Computed values

r²SCAN predicts that a Zn atom (with a share of the trapped electrons; neighbours O at 1.94, 2.02 and 2.26 Å; nearest metal Ga at 2.62 Å; 1.51 Å from the defect) at an O vacancy (charge 0; the missing O was bonded to 1 In, 1 Ga and 1 Zn; nearest metals Ga at 1.4 Å, Zn at 1.5 Å, In at 2.8 Å, Ga at 3.3 Å and Zn at 3.5 Å) in amorphous 1:1:4 indium-gallium-zinc oxide (remark: not checked against measurements; a learned potential made the glass; with the core hole its sign may differ) has a Zn 1s binding energy shift in the initial-state approximation, relative to the Zn mean in the pristine film of 0.48 eV and a change in the atom's initial-state Zn 1s binding energy on introducing the defect of 0.85 eV.
r2SCAN-D4//ωB97X-D3(BJ) predicts that the gas-phase DEA reaction TeOF4 + e⁻ → TeF4 + O⁻ (remark: not checked against measurements) has a thermochemical threshold at 0 K of 0.41 eV.
PBEsol gives NbPSe in Immm, #71 (r²SCAN geometry, a < b < c setting) a ρ₀λ product along a (constant mean free path approximation) of 19.0 ×10⁻¹⁶ Ω m², a product of bulk resistivity and electron mean free path for current along b, with constant mean free path of 18.6 ×10⁻¹⁶ Ω m², a ρ₀λ product along c (constant mean free path approximation) of 30.3 ×10⁻¹⁶ Ω m² and a resistivity-mean free path product ρλ in the constant-λ approximation (from the orientationally averaged conductivity) of 21.5 ×10⁻¹⁶ Ω m².
binary-encounter-Bethe (BEB) theory on Hartree-Fock orbitals with an ωB97M-V threshold gives gaseous Sb(SH) (name: (sulfanyl)antimony) (remark: not checked against measurements) a total cross section for ionization by electron impact at 50 eV of 9.16 Å², a total cross section for ionization by electron impact at 70 eV of 8.93 Å², a total cross section for ionization by electron impact at 100 eV of 8.10 Å², a total cross section for ionization by electron impact at 200 eV of 5.81 Å², a total cross section for ionization by electron impact at 500 eV of 3.16 Å² and a total cross section for ionization by electron impact at 1000 eV of 1.85 Å².
a mean-field microkinetic model on rev-vdW-DF2 (worse than guessing on published processes) predicts that thermal ALD of Rh on Rh(111) from RhCp(CO)2, then N2H4 (doses: 10 Pa for 2 s then 100 Pa for 10 s, with 5 s purges) (remark: this model missed its lab check; the model has no sink for the precursor's carbon, so any that stays limits growth; no growth of Rh, with solid C favoured; that may be false, as this functional puts deposition too far uphill) has a net GPC (Rh, 200 °C) of 0.00 atoms/nm² and a net GPC (Rh, 300 °C) of 0.00 atoms/nm².
ωB97M-V/C-PCM//B3LYP-D4 gives the Si-Si oxidation step for Si in HF/H2O2/H2O solution (cluster model: Si(SiH3)2(OH)-SiH3) (3 extra waters included explicitly, relative to the preassociated etchant at 1 M, single-step oxidation path) (remark: this method missed its lab check) a ΔG‡(25 °C, largest rise from reactants or any earlier minimum) of 109.5 kJ mol⁻¹ and a log10 k (Eyring, per bond, k in s⁻¹, 25 °C, 1 M preassociated etchant) of -6.4.
HISS + transition-state theory with r2SCAN prefactors predicts that H interstitial in an amorphous Ga-Zn mixed oxide (Ga:Zn = 5:1 by moles of metal) (sample-averaged) (remark: a learned potential made the glass; the activation energy is too high, to judge by measurements) has an Ea(D) of the defect (q = +1, 100–400 °C) of 1.46 eV.
LAK on r2SCAN geometries gives an O atom (bonded to 3 In and 1 Zn; 3.62 Å from the defect) at interstitial H (charge -1; as a hydroxyl; nearest metals Ga at 2.5 Å, Zn at 2.5 Å, In at 2.6 Å, In at 2.6 Å and Zn at 3.3 Å) in amorphous InGaZnO4 (cooled at 3 K/ps) (remark: such values missed their lab check; a learned potential made the glass; it may ionize in a larger cell; metals trap two of the electrons, and in HSE06 such forms are almost never as stable as charge +1) an oxygen-17 quadrupolar coupling C_Q of -2.25 MHz.